DFT results

r2SCAN+rVV10 predicts that the etch step *GaBr + Br2(g) → *GaBr-Br + Br (on 1 As), where Br is shared with Ga (Br2 splitting its Br-Br bond; once the site has reacted with 1 Br2) on uncovered GaAs (110) crystal face (1.35 nm² surface cell) (remark: the molecule first splits at other atoms; the saddle covers only a later part of the step) has a Ga-Br distance at the transition state (a bond that the reaction forms) of 3.06 Å and a TS bond distance of the Br–Br bond cleaved in the reaction of 3.39 Å.
r2SCAN+rVV10 predicts that the etch step *Ga + *SbH2 + HBr(g) → *Ga-Br + SbH3(g) (HBr turning SbH2 into SbH3; once the site has reacted with 2 HBr) on uncovered GaSb (110) crystal face (1.58 nm² surface cell) (remark: the saddle covers only a later part of the step) has a Ga-Br distance at the transition state (a bond that the reaction forms) of 2.54 Å, a Sb-H distance at the transition state (a bond that the reaction forms) of 2.05 Å, a bromine–hydrogen separation in the transition state for the bond that breaks of 1.70 Å, a Sb-Ga distance at the TS (shorter of the two bonds cleaved) of 2.72 Å, a Sb···Ga distance in the TS, longer of the two bonds that break of 3.14 Å and a lower limit for the imaginary reaction-coordinate frequency of the activated complex of 330 cm⁻¹.